Computed values

We ran r2SCAN+rVV10 on Rb₂Tl₂In in Fmm2 and found that its mass density is 6.08 g cm⁻³, its E_compound − E_competing phases is 28 meV per atom, its cohesion energy is 1.98 eV per atom and its total DOS at the Fermi energy is 0.06 per eV per atom.

Experiment gives PdBr2 (P21/c) a cohesive energy of 2.47 eV per atom (heats of formation). Experiment gives PdBr2 (monoclinic, P21/c) a density of 5.173 g/cm³ (289 K). When PdBr₂ (palladium bromide) in C2/m is calculated with r2SCAN, the mass density is 5.02 g cm⁻³, the E_compound − E_competing phases is 27 meV per atom and the cohesion energy is 2.66 eV per atom.

We ran r2SCAN+U on Cs₃Mn₅O₁₂ in Pm and found that its mass density is 3.72 g cm⁻³.

We ran r2SCAN+rVV10 on YNi₂Si₂ in I4/mmm and found that its mass density is 5.94 g cm⁻³, its E_compound − E_competing phases is -59 meV per atom, its cohesion energy is 5.64 eV per atom and its total DOS at the Fermi energy is 0.58 per eV per atom.

When LaPtSn in Cmc2₁ is calculated with r2SCAN, the mass density is 10.10 g cm⁻³, the cohesion energy is 5.42 eV per atom and the total DOS at the Fermi energy is 0.429 per eV per atom.

When CoMnO3(OH) in P21 is calculated with r2SCAN+U, the mass density is 5.38 g cm⁻³ and the E_compound − E_competing phases is 40 meV per atom.

When CaZnGe in P6₃/mmc is calculated with r2SCAN, the mass density is 4.56 g cm⁻³, the cohesion energy is 3.10 eV per atom and the total DOS at the Fermi energy is 0.10 per eV per atom.

When Ca₆Cu₂Sn₇ in C2/m is calculated with PBE, the mass density is 4.89 g cm⁻³, the E_compound − E_competing phases is -12 meV per atom, the cohesion energy is 3.26 eV per atom and the total DOS at the Fermi energy is 0.342 per eV per atom.

We ran r2SCAN on NaCuV₂O₆ in C2/c and found that its mass density is 3.80 g cm⁻³, its E_compound − E_competing phases is 5 meV per atom and its cohesion energy is 5.34 eV per atom.

We ran r2SCAN on Fe₂NiPt₂ in Imm2 and found that its mass density is 14.00 g cm⁻³, its cohesion energy is 5.34 eV per atom and its total DOS at the Fermi energy is 0.642 per eV per atom.

When TlAg₅Se₃ in P4/nbm is calculated with r2SCAN, the mass density is 8.19 g cm⁻³, the E_compound − E_competing phases is 5 meV per atom and the cohesion energy is 2.86 eV per atom.

We ran r2SCAN+rVV10 on ZnSc2S4 in Fd-3m and found that its mass density is 3.30 g cm⁻³, its E_compound − E_competing phases is 2 meV per atom and its cohesion energy is 5.06 eV per atom.

When MgAl2SiN4 in I-4 is calculated with r2SCAN, the mass density is 3.22 g cm⁻³, the E_compound − E_competing phases is 77 meV per atom and the cohesion energy is 5.51 eV per atom.

We ran r2SCAN+U on CdFeO3 in R-3c and found that its mass density is 6.74 g cm⁻³, its E_compound − E_competing phases is 88 meV per atom and its total DOS at the Fermi energy is 0.05 per eV per atom.

We ran r2SCAN on CsLi3Zn2Se4 in Imm2 and found that its mass density is 4.27 g cm⁻³, its E_compound − E_competing phases is 31 meV per atom and its cohesion energy is 3.05 eV per atom.

We ran r2SCAN+rVV10 on Ta9C8O2 in R-3m and found that its mass density is 13.63 g cm⁻³, its E_compound − E_competing phases is 54 meV per atom, its cohesion energy is 8.52 eV per atom and its total DOS at the Fermi energy is 0.28 per eV per atom.